Q: What does r²SCAN on r²SCAN+rVV10 geometries give for a free-standing (001) slab of polar orthorhombic (Pca21) Hf0.5Zr0.5O2 with 6 cation layers (polar axis c, Hf and Zr in alternating planes, 1×2 cell, with 2 OH⁻ on the positive face and 2 H⁺ on the negative face, doped with 1 Zn for Hf and 1 O vacancy per 53 Å² cell, dopants in the outermost cation layer at the positive face) (remark: not checked against measurements; the doped film is only metastable)?
A: The solution energy (taking up wurtzite ZnO and giving off monoclinic HfO2) is 0.320 eV per Zn.

Task: estimate the r²SCAN+rVV10 result for the 6-cation-layer unsupported (101) slab of anatase TiO2 (space group I41/amd) (2×1 cell, bare, 1 Zn_Ti + 1 V_O per 39 Å² cell, dopants in the second cation layer) (remark: not checked against measurements).
Answer: solution energy (taking up wurtzite ZnO and giving off rutile TiO2) 1.704 eV per Zn and change on doping in the vacuum-level step (face near the dopants minus far face) -0.32 eV